Computed values

Task: estimate the HSE06 result for BaCaCdGa2GeO8 (Pc).
Answer: calculated least direct gap 4.25 eV

Q: What does RPBE give for MnCoNiGe(110) surface (F-43m) (remark: on (110), next to Co, Mn and Ni)?
A: The energy of CO's fragments side by side in RPBE is -1.19 eV.

Task: estimate the HSE06+D3 result for RbMg2BiTe (Pnma).
Answer: volume 31.8 Å³ per atom

Q: What does r2SCAN give for Ta12MoO33 (C2)?
A: The magnetic moment is 0.00 μB per atom.

Task: estimate the r2SCAN result for Mn2Co4AlSb (I4_1/amd).
Answer: largest atomic moment 3.24 μB, magnetisation 1.19 T, size of the spin polarisation at Fermi level 75 % and lead of parallel spins over the best other order 140 meV per magnetic atom

Q: What does a learned potential, on slabs that it relaxed and DFT didn't give for Cs2BaZn4Ga4Sb8O32 (P-4)?
A: The mean surface energy of the equilibrium shape, from slabs that a learned potential relaxed and DFT didn't is 0.64 J/m², the share of the equilibrium shape on its main form of face, from slabs that a learned potential relaxed and DFT didn't is 80 %, the flatness of the equilibrium shape, from slabs that a learned potential relaxed and DFT didn't is 1, the elongation of the equilibrium shape, from slabs that a learned potential relaxed and DFT didn't is 2.62 and the sphericity of the equilibrium shape, from slabs that a learned potential relaxed and DFT didn't is 0.77.

Q: What does a learned potential, on slabs that it relaxed and DFT didn't give for WMoO6 (P-6)?
A: The mean surface energy of the equilibrium shape, from slabs that a learned potential relaxed and DFT didn't is 0.39 J/m², the share of the equilibrium shape on its main form of face, from slabs that a learned potential relaxed and DFT didn't is 77 %, the flatness of the equilibrium shape, from slabs that a learned potential relaxed and DFT didn't is 1, the elongation of the equilibrium shape, from slabs that a learned potential relaxed and DFT didn't is 2.55 and the sphericity of the equilibrium shape, from slabs that a learned potential relaxed and DFT didn't is 0.83.

Q: What does r²SCAN+rVV10 give for ullmannite-type IrSbSe?
A: The magnetic moment is 0.00 μB per atom.

Task: estimate the r²SCAN+rVV10 result for Lu5Sb2Te2 (I4/mmm).
Answer: calculated band gap 0.00 eV

Q: What does PET-MAD corrected by r²SCAN, by classical dynamics give for strontium orthoplumbate (Pbam) (element: O, temperature: 1200, vacancies: 2) (remark: perhaps an upper limit)?
A: The log10 of O's tracer diffusion coefficient (or its upper limit) at 1200 K with 2% of its sites empty, in dynamics under a potential corrected by DFT is -7.15 cm²/s.

Task: estimate the r2SCAN result for Y8Al3AsO19 (P2_1).
Answer: energy above competing phases 30 meV/atom

Q: What does r2SCAN give for Zr36O37 (Amm2)?
A: The calculated band gap is 0.00 eV.

Task: estimate the r2SCAN result for Cs7LiPt4Br8Cl16 (Cmm2).
Answer: magnetic moment 0.00 μB per atom

Q: What does r²SCAN+rVV10 give for Cd3(SH)S2Cl (Pmn2_1)?
A: The formation energy is -0.72 eV per atom.

Q: What does r²SCAN+rVV10 give for Cu5Be2B5Te12 (I-4)?
A: The volume is 21.6 Å³ per atom.

Task: estimate the PBEsol result for LuPa3N4(111) surface (P4/nmm).
Answer: surface energy 1.91 J/m²

Q: What does r2SCAN give for the (001) surface of Mn5GeB2 (I4/mcm)?
A: The work function is 4.60 eV.

Task: estimate the r2SCAN result for NbB3O7 (Cmm2).
Answer: magnetic moment 0.00 μB per atom

Q: What does r2SCAN give for K2Au3Si4O8(0001) surface (P6/mmm) (remark: on the K side of (0001), next to Au and K)?
A: The barrier to splitting gaseous H2 in r2SCAN is 1.39 eV and the transition-state energy for splitting H2 in r2SCAN is 1.39 eV.

Q: What does r2SCAN give for Zr4C3Te2 (P6_3/mmc)?
A: The volume is 18.5 Å³ per atom.

Q: What does r2SCAN give for Th2ScC2As (P6_3/mmc)?
A: The density is 8.38 g/cm³, the energy above competing phases is 166 meV/atom, the cohesive energy is 6.39 eV/atom and the states at Fermi level is 0.13 per eV per atom.

Q: What does r²SCAN+rVV10 give for CaBiO2Cl (P2_1/m)?
A: The shear modulus is 19 GPa and the Young's modulus is 49 GPa.

Task: estimate the HSE06+D3 result for TlIn2O3(OH)3 (Pmn2_1).
Answer: volume 10.2 Å³ per atom

Q: What does r2SCAN give for the (111) surface of Rh2HfSn (I4/mmm)?
A: The surface energy is 1.72 J/m².